| formula | space group | functional | remark | mixing energy relative to LiLaO2 and LiSbO2 in the P4/nmm structure [meV per atom] |
|---|---|---|---|---|
| Li4La3SbO8 | No. 107 | r²SCAN | doubtful: the cell and its end members may not have kept one structure | 17.39 |
| Li4LaSb3O8 | I4mm | r²SCAN | doubtful: the cell and its end members may not have kept one structure | 23.70 |